Simulation summary

optB88-vdW//rev-vdW-DF2 predicts that the reaction Ta(N(CH3)2)4(NH)* → Ta(N(CH3)2)4* + NH* on N-terminated ε-TaN(10-11) (remark: the same calculation in rev-vdW-DF2 missed its lab check; no saddle was found on the path) has an energy of the proposed path's top above the adsorbed reactant of 0.44 eV.
HSE06 on r2SCAN+rVV10 geometries gives polar orthorhombic (Pca21) ZrO2 with Mn on 3.12% of the cation sites and compensating vacancies on 1.56% of the O sites (stress-free, one quasi-random Zr31MnO63 cell, uniform polarization reversal with oxygen crossing the cation planes, through Pbcm) (remark: not checked against measurements) a switching barrier of 157.7 meV per formula unit.
RPBE//r2SCAN+rVV10 predicts that the reaction SiH2Cl2(g) → SiHCl2* + H* (dissociative adsorption) at two neighbouring atoms of a step's edge (bare Si and bare Si) on H-covered Si(001)-(2×1) with unrebonded SB step edges, apart from the reacting sites (4.73 nm² simulation cell) (remark: not checked against measurements) has an adsorption energy before reaction (negative if bound) of 0.25 eV and a reaction energy (from the separated reactants to the product) of -1.49 eV.
ωB97M-V//ωB97X-D3(BJ) predicts that the product complex of the gas-phase protolysis Cu(dmap)2 + HCl → Cu(dmap)Cl + Hdmap (doublet; Hdmap: 1-dimethylamino-2-propanol, dmap: 1-dimethylamino-2-propoxide) (remark: not checked against measurements) has an enthalpy at 298 K relative to the separated reactants of -120.7 kJ/mol.
LAK on r2SCAN geometries predicts that a Zn atom (bonded to 3 O; to 4 O without the defect; 2.58 Å from the defect) at an O vacancy (charge 0; the missing O was bonded to 1 In, 1 Ga and 2 Zn; nearest metals Ga at 1.7 Å, In at 1.8 Å, Zn at 2.5 Å, Zn at 2.6 Å and Ga at 3.4 Å) in amorphous InGaZnO4 generated with a cooling rate of 270 K/ps (remark: such values missed their lab check; a learned potential made the glass) has a quadrupole coupling C_Q of ⁶⁷Zn of 58.9 MHz.
r2SCAN on HSE06 geometries predicts that the Al_N defect in w-AlN (charge +1, spin 3/2, about C3v symmetry, nucleus: Al with 4 N at 1.85 to 1.95 Å and 1 Al at 2.61 Å, 4.58 Å from the atom with the most spin, mean of 3 alike) has a net spin on the atom (in its Voronoi cell) of 0.011 electrons.
LC-ωPBE-D3(BJ)/SMD//B3LYP-D4 with no outer waters gives the aqueous conversion of [RuO2F2(H2O)] (trigonal bipyramidal, triplet) to [RuOF2(OH)2(H2O)] (octahedral, singlet) (reaction balanced with liquid water) (remark: not checked against measurements) a standard Gibbs energy change at 25 °C of 37.3 kJ/mol.
PBEsol gives the jump of one host Ca atom into a neighboring Ca vacancy in CaSi (space group Cmcm) (hop length 3.83 Å, hop vector (-0.5, -0.22, -0.5) in units of the lattice vectors a, b, c) (remark: not checked against measurements) an energy barrier of 1.22 eV.
HISS predicts that the S_Si defect in zinc-blende SiGe (space group F-43m) (chemically ordered alloy, total spin moment of 0 μ_B in the +2 charge state and 1 μ_B in the +1 charge state) (remark: such values missed their lab check) has an emission width at 0 K (electron capture at charge +2) of 0.07 eV and an emission width at 0 K (hole capture at charge +1) of 0.07 eV.
HSE06 predicts that interstitial Ta in beta-Si3N4 (space group P63/m) (charge -2, spin 1/2, about C1 symmetry, nucleus: Si with 4 N at 1.80 to 1.95 Å and 1 Ta at 2.46 Å, 2.46 Å from the atom with the most spin) (remark: a lower, rearranged state exists; the isotropic part lacks core polarization) has a principal ²⁹Si hyperfine value (smallest in size) of 29.3 MHz, a principal ²⁹Si hyperfine value (middle in size) of 31.8 MHz and a principal ²⁹Si hyperfine value (largest in size) of 34.2 MHz.
HSE06 ΔSCF on r2SCAN+rVV10 geometries gives a Cl atom (bonded to In of the surface) of reacted Cl2 (split into Cl (on In) and Cl (on P)) on pristine InP (110) facet (coverage 0.68 × 10¹⁴ cm⁻²) (remark: not checked against measurements; other products may be lower) a core-level Cl 2p3/2 binding-energy shift (relative to Cl bonded to Cl in gaseous Cl2) of -5.43 eV.
HSE06 ΔSCF on r2SCAN geometries predicts that an In atom (with a share of the trapped electrons; neighbours O at 2.11, 2.19, 2.21 and 2.26 Å; nearest metal In at 2.83 Å; 3.32 Å from the defect) at interstitial H (charge -1; as a hydroxyl; nearest metals Ga at 2.4 Å, Zn at 2.6 Å, Zn at 2.8 Å, In at 2.9 Å and Ga at 3.0 Å) in amorphous In-Ga-Zn oxide (In:Ga:Zn = 4:2:3) (remark: not checked against measurements; a learned potential made the glass; metals trap two of the electrons, and in HSE06 such forms are almost never as stable as charge +1; without the cell's charged background, about 0.2 eV higher per unit of positive charge) has a core-level In 3d binding-energy shift (relative to its element's mean in the defect-free film) of -0.38 eV.
r2SCAN gives a Zn atom (with a share of the trapped electrons; neighbours O at 1.90, 2.03 and 2.14 Å; nearest metal In at 2.45 Å; 2.64 Å from the defect) at interstitial H (charge -1; as a hydroxyl; nearest metals Ga at 2.5 Å, Zn at 2.6 Å, Zn at 2.6 Å, In at 2.6 Å and Zn at 2.7 Å) in amorphous In-Ga-Zn oxide (In:Ga:Zn = 1:1:4) (remark: such values missed their lab check; a learned potential made the glass; it may ionize in a larger cell; metals trap two of the electrons, and in HSE06 such forms are almost never as stable as charge +1) a quadrupole coupling C_Q of ⁶⁷Zn of -30.3 MHz and a field-gradient asymmetry η of 0.65.
r2SCAN gives an In atom (bonded to 6 O; 4.00 Å from the defect) at interstitial H (charge +1; as a hydroxyl; nearest metals In at 2.7 Å, Ga at 2.7 Å, In at 2.7 Å, Ga at 2.8 Å and In at 2.9 Å) in amorphous In-Ga-O with In:Ga = 1:1 (remark: not checked against measurements; a learned potential made the glass; includes a lasting rearrangement of the glass; without the cell's charged background, about 0.2 eV higher per unit of positive charge; with the core hole its sign may differ) an initial-state In 1s binding-energy shift (relative to its element's mean in the defect-free film) of 0.47 eV and an initial-state In 1s binding-energy shift (relative to the same atom without the defect) of 0.16 eV.
r2SCAN gives the perfect basal screw dislocation in GaN (space group P6_3mc) (Burgers vector 1/3⟨11-20⟩, line along ⟨11-20⟩, core structure: shuffle set, in the middle of a six-membered ring, dipole array with cores 16 Å apart) (remark: the same calculation in HSE06 missed its lab check) a highest filled level above the bulk valence band (with a bulk gap of 2.37 eV) of 0.16 eV and a lowest empty level above the bulk valence band (with a bulk gap of 2.37 eV) of 2.15 eV.
r2SCAN+rVV10//PBE0-D3(BJ) predicts that the gas-phase reaction Al(CH3CH(CH2)CH3)2(EtCp) → Al(cyclo[C(CH2)CHCHCHCH])(CH3CH(CH2)CH3)2 + CH3 (remark: not checked against measurements) has a reaction enthalpy at 298 K of 281.0 kJ/mol.
ωB97X-D3(BJ) gives gaseous ReOF3 (name: trifluorooxorhenium) a zero-point energy of 0.262 eV, a lowest harmonic wavenumber of 118 cm-1 and a highest harmonic wavenumber of 1107 cm-1.
LDA gives perovskite SrTiO3 with 1 Zn for Ti and 1 O vacancy in 8 formula units (lowest arrangement found, stress-free, space group Pm, pseudocubic axes a ≤ b ≤ c, single domain at 0 K and fixed strain) (remark: the same calculation in r2SCAN+rVV10 missed its lab check; functionals disagree over twofold along one direction; the cell is polar, so this may be a frozen ferroelectric's response; omits the quantum motion that keeps real SrTiO3 non-polar) a mean static permittivity of 153, a static permittivity along a of 135, a static permittivity along b of 144 and a static permittivity along c of 179.
PBE0-D3(BJ)/SMD//B3LYP-D4 predicts that the aqueous cleavage of the Si-Ge bond of Si(GeH3)(OH)2-GeH3 (a cluster model of SiGe) by HCl (3 further explicit waters, etchant at 1 mol/L, its parts already together, direct path with no adduct) (remark: this method missed its lab check; the change with temperature is unreliable; ωB97M-V's barriers for Ge and SiGe are far above those from measured etch rates) has a log10 of the Eyring rate per bond in s⁻¹ (80 °C, 1 mol/L of preassociated etchant) of -2.7.
r2SCAN+rVV10 predicts that one Ne atom on free-standing monolayer 1H-WSe2 with two Se vacancies, one in each face and as close as they can be (at the saddle point for passage through the sheet) (remark: bonds of the sheet break open; new bonds form within the sheet) has a harmonic wavenumber of the guest with the sheet held still (highest mode) of 268 cm-1 and a harmonic wavenumber of the guest with the sheet held still (2nd highest mode) of 171 cm-1.
LAK on r2SCAN geometries gives the 108 O atoms in non-crystalline In2O3 (non-defective cell, melt-quench realization 4) (remark: such values missed their lab check; a learned potential made the glass) a mean size of the quadrupole coupling C_Q of ¹⁷O (over all) of 2.73 MHz, a mean size of the quadrupole coupling C_Q of ¹⁷O (over the 32 bonded to 3 metals) of 4.14 MHz and a mean size of the quadrupole coupling C_Q of ¹⁷O (over the 75 bonded to 4 metals) of 2.14 MHz.
r2SCAN on r2SCAN+rVV10 geometries gives a Cl atom (in ClH2Si; bonded to Si, and to Ni of the surface) of reacted SiH2Cl2 (split into ClH2Si (on Ni and Si) and Cl (on Si)) on bare NiSi(010), in the setting Pnma, whose b is the shortest axis (coverage 0.89 per nm²) (remark: the thin slab distorts; the surface is metastable, as it has a lower form; other products may be lower) a Bader charge of Cl (ground state) of -0.72 e, a Bader charge of Cl (with the core hole, counting its charge) of -0.07 e and an adsorbate's gain of Bader electrons with the core hole (which overstates the charge transfer) of 0.65.
rev-vdW-DF2 gives Ru(acac)3 on Ru(0001) with 15.7 preadsorbed Si atoms per nm² (1.59 nm² cell, acac: acetylacetonate) (remark: this method missed its lab check on clean surfaces; the search may have missed a lower arrangement of the layer) an adsorption energy (negative if bound) of -1.01 eV.
ωB97M-V/SMD//B3LYP-D4 gives the intermediate in the aqueous cleavage of the Ga-O bond of Ga(OH)2(H2O)-OIn(OH)2(H2O) (a cluster model of an oxide of In, Ga, Zn or Sn, such as IGZO or ITO) by F⁻ (3 further explicit waters, etchant at 1 mol/L, a path on which the metal first binds the new group; at this point: with the bond whole and a new group other than water on the metal) a Ga-O Wiberg bond order (bond to the leaving group) of 0.52, an intrinsic atomic orbital charge on the central Ga of 1.33 e, an intrinsic atomic orbital charge on the leaving O of -0.87 e and a Ga-F Wiberg bond order (new bond) of 0.43.